amorphous Sb17Se63Te20 / r²SCAN+rVV10 (remark: a learned potential made the glass) / density: 5.102 g/cm³ / elastic modulus: 17.6 GPa / average bond length d_avg: 2.594 Å / formation energy: -0.0133 eV atom⁻¹
amorphous SiAlPOx (Si:Al:P = 50:25:25) / r2SCAN meta-GGA (remark: a learned potential made the glass) / static dielectric constant: 4.50
amorphous Al-Hf-Zr-La-O-N (cation ratio Al:Hf:Zr:La = 34:31:22:13, N/(N+O) = 0.13) / r²SCAN+rVV10 (remark: a learned potential made the glass) / density: 6.331 g/cm³ / elastic modulus: 134 GPa / average coordination number of the cations: 5.70 / average bond length d_avg: 2.112 Å / formation energy: -3.28 eV atom⁻¹
amorphous Zn50Ga32Sn18 oxide / r2SCAN meta-GGA (remark: a learned potential made the glass) / static dielectric constant: 13.5
amorphous C55B40H5 at 2.449 g/cm³ / r²SCAN+rVV10 (remark: a learned potential made the glass) / elastic modulus: 313 GPa / average coordination number Z: 3.87 / average bond length d_avg: 1.593 Å / formation energy: 0.384 eV atom⁻¹ / pressure P: 5.2 GPa
amorphous AlSiLaOx (Al:Si:La = 43:31:26) / r²SCAN+rVV10 (remark: a learned potential made the glass) / density: 3.890 g/cm³ / elastic modulus: 87.4 GPa / average coordination number of the cations: 4.99 / average bond length d_avg: 2.035 Å / formation energy: -3.31 eV atom⁻¹
amorphous InSbSe (atomic ratio In:Sb:Se = 10:20:70) / r²SCAN+rVV10 (remark: a learned potential made the glass) / density: 5.058 g/cm³ / elastic modulus: 20.6 GPa / average bond length d_avg: 2.625 Å / formation energy: -0.205 eV atom⁻¹
amorphous Al-Si-O-N (cation ratio Al:Si = 50:50, N/(N+O) = 0.44) / r²SCAN+rVV10 (remark: a learned potential made the glass) / density: 2.947 g/cm³ / elastic modulus: 173 GPa / average coordination number of the cations: 4.16 / average bond length d_avg: 1.772 Å / formation energy: -2.18 eV atom⁻¹
amorphous Zr-Hf-O-N (cation ratio Zr:Hf = 61:39, N/(N+O) = 0.5) / r²SCAN+rVV10 (remark: a learned potential made the glass) / density: 7.278 g/cm³ / elastic modulus: 152 GPa / average coordination number of the cations: 5.86 / average bond length d_avg: 2.146 Å / formation energy: -2.64 eV atom⁻¹
amorphous Ta50Ba30Al20 oxide / r²SCAN with HSE06's shift (remark: a learned potential made the glass) / calculated Tauc gap: 5.16 eV / index of refraction at 633 nm: 1.904
amorphous Si-Al-Ti-O-N (cation ratio Si:Al:Ti = 68:26:6, N/(N+O) = 0.09) / r2SCAN meta-GGA (remark: a learned potential made the glass) / formation energy: -2.758 eV atom⁻¹
amorphous AlZrLuOx (Al:Zr:Lu = 60:29:11) / r²SCAN+rVV10 (remark: a learned potential made the glass) / density: 4.720 g/cm³ / elastic modulus: 142 GPa / average coordination number of the cations: 5.28 / average bond length d_avg: 1.976 Å / formation energy: -3.42 eV atom⁻¹